DFT results

compound  symmetry  functional  remark  average DOS within approximately ±0.2 eV of the Fermi level [states/eV per atom]
AgPt2AsO4  Immm  DFT-PBE  -  0.804
NbWGeSi3  Cm, no. 8  LAK  -  0.241
CdSiSbCl  P3m1, no. 156  DFT (LDA)  -  0.520
TaNb3P4  Pmm2, no. 25  MS2  doubtful  0.102